Computed values

At the r2SCAN+D3(BJ)-ATM level, NaAgNb6O16 (space group C2) (remark: doubtful: it includes the strain energy of another functional's geometry) shows a mixing energy relative to AgNb₃O₈ and NaNb₃O₈ in the C2/c structure of 0.869 meV per atom.

According to evGW0@PBEsol, Zn₅S₄Te (space group R3m) (at 4.5 GPa) has a calculated direct gap E_g,dir of 1.388 eV.

At the DFT-PBEsol level, NiAs-type BaO shows a lowest optical-branch frequency at the BZ center (negative for an imaginary mode) of 82.58 cm^-1.

According to PET-OMAD-S (machine-learned potential), Mo5NbRh2 (space group P-4m2) has an elastic stiffness constant C44 of 60.45 GPa, a Poisson's ratio (Voigt–Reuss–Hill average) of 0.345, a v_L (polycrystal) of 5.836 km/s, an isotropic aggregate V_S of 2.841 km/s and a Debye temperature from elastic constants of 383.5 K.

According to DFT-r2SCAN, Zn₂Au₂La (space group Fmmm) has a N(E) within ~0.4 eV of E_F of 0.546 states/eV per atom.

According to DFT-r2SCAN, RbLi₂PSeS₃ (space group Cm) has a mean S NN distance of 2.051 Å and a mean Se NN distance of 2.216 Å.

According to DFT-PBEsol, AuPdPtLa (space group Pmmm) has a N(E) within ~0.2 eV of E_F of 0.250 states/eV per atom, a Fermi-surface average of v_F of 5.023 10⁵ m/s, a modulus of rigidity (Hill average) of 33.44 GPa, a Young's modulus (Voigt–Reuss–Hill average) of 92.77 GPa, a Drude ħω_p (rms average over x, y and z) of 3.656 eV and a mean ρ_0 × λ over crystal directions of 27.54 10⁻¹⁶ Ω m².

At the DFT-PBEsol level, Cs₂SeS₂ (space group Cmc2₁) shows an electron effective mass of 0.57 mₑ.